Cr2RuIr9 [No. 123], 99Ru Mössbauer parameters / DFT (r2SCAN) / isomer shift against Ru metal (Ru): -0.17 mm/s / quadrupole coupling (Ru): -0.03 mm/s / field gradient Vzz (Ru): -0.39 ×10²¹ V/m² / field gradient's asymmetry (Ru): 0.00
Nd(OH)3 [P63/m] / DFT (r2SCAN) / quadrupole coupling size (H): 0.315 MHz / highest NQR line (H): 0.237 MHz